Task: estimate the RPBE on r²SCAN geometries result for niobium diffusing interstitially in Ti2CN in I41/amd (alloy with ordered site occupancies) (remark: not checked against measurements).
Answer: energy barrier for migration parallel to [010] 1.55 eV, migration barrier in all three dimensions 2.19 eV, transition-state solution energy of Nb, highest saddle, vs. elemental bulk Nb 10.17 eV, relative energy of the true interstitial configuration, referenced to the most stable configuration with the atom on a host site 1.08 eV and activation energy for migration as a true interstitial, with no stop on a host atom's site 1.11 eV

Q: What does DFT (PBEsol) give for carbon-vacancy-assisted migration of carbon-site selenium in diamond (carbon) (path: the lowest for long-range travel, charge 0) (remark: depends on the cell's size)?
A: The diffusion energy barrier is 8.45 eV.

Task: estimate the PBEsol on r²SCAN geometries result for manganese diffusing by the vacancy mechanism in IrAl in Pm-3m (substitutional on the Ir site, paired with V_Ir) (remark: not checked against measurements; an upper bound; activation energies built on it missed their lab check).
Answer: migration barrier in all three dimensions 4.63 eV and highest saddle-point energy for solute jumps, relative to the most stable solute–vacancy pair 3.14 eV

Task: estimate the PBEsol on r²SCAN geometries result for Au migration by the vacancy mechanism in TiSi in Pnma (on Ti's site, paired with a vacancy of Ti, axes b < c < a) (remark: not checked against measurements; activation energies built on it missed their lab check).
Answer: energy barrier for migration parallel to [010] 3.27 eV, upper-bound activation energy for migration in three dimensions 3.79 eV and highest saddle-point energy for solute jumps, relative to the most stable solute–vacancy pair 0.84 eV

Q: What does r2SCAN meta-GGA give for scandium diffusing by the vacancy mechanism in HfN (hafnium nitride) in Fm-3m (substitutional on the Hf site, paired with V_Hf) (remark: not checked against measurements; activation energies built on it missed their lab check)?
A: The migration barrier in all three dimensions is 4.71 eV and the highest saddle-point energy for solute jumps, relative to the most stable solute–vacancy pair is 4.02 eV.

Q: What does optB86b-vdW on r²SCAN geometries give for beryllium diffusing by the vacancy mechanism in TiC (titanium carbide) in Fm-3m (substitutional on the Ti site, paired with V_Ti) (remark: not checked against measurements; a lower path may be missing; may be too low, as another hop didn't converge; activation energies built on it missed their lab check)?
A: The migration barrier in all three dimensions is 4.70 eV and the highest saddle-point energy for solute jumps, relative to the most stable solute–vacancy pair is 2.92 eV.

Q: What does HSE06 hybrid DFT give for Ta migration by the interstitial mechanism in cubic BAs in F-43m (path: the lowest for long-range travel, charge +1) (remark: not checked against measurements)?
A: The diffusion energy barrier is 3.14 eV, the migration volume ΔVm = ∂Em/∂P is 3.6 Å^3, the rate of change of the diffusion barrier with equibiaxial tensile strain in the (001) plane, lowest value over orientations is -173 meV/%, the dE_m/dε for in-plane biaxial strain, (001) plane (ε > 0 in tension, max. over orientations) is 133 meV/%, the minimum strain derivative of the migration barrier over orientations, uniaxial stress along [110] (tensile strain positive) is -145 meV/% and the (∂Em/∂ε)_max over orientations, uniaxial stress along [110], tension positive is 97 meV/%.

Task: estimate the r2SCAN meta-GGA result for lithium diffusing interstitially in V2AlC (vanadium aluminum carbide) in P63/mmc (remark: not checked against measurements; a structure wasn't relaxed in its final electronic state).
Answer: migration barrier within the (001) plane 0.72 eV, upper-bound activation energy for migration in three dimensions 3.92 eV and transition-state solution energy of Li, highest saddle, vs. elemental bulk Li 3.45 eV